{"compound": "TaN", "space_group": "P-62m", "system": "bound P–vacancy pair, with the vacancy on the N site,", "method": "PBEsol on rescaled r2SCAN geometries", "remark": "not checked against measurements; the small cell strains the interstitial, raising its energy", "base-10 logarithm of the number of vacancies per host atom needed to bind half of the phosphorus atoms at 100 °C": -52.5, "base-10 logarithm of the number of vacancies per host atom needed to bind half of the phosphorus atoms at 400 °C": -28.9, "base-10 logarithm of the number of vacancies per host atom needed to bind half of the phosphorus atoms at 800 °C": -18.0}
{"compound": "MoSi2", "space_group": "I4/mmm", "system": "P trapped at a vacancy of Mo", "method": "r2SCAN", "remark": "not checked against measurements", "base-10 logarithm of the number of vacancies per host atom needed to bind half of the phosphorus atoms at 100 °C": -52.8, "base-10 logarithm of the number of vacancies per host atom needed to bind half of the phosphorus atoms at 400 °C": -29.6, "base-10 logarithm of the number of vacancies per host atom needed to bind half of the phosphorus atoms at 800 °C": -18.9}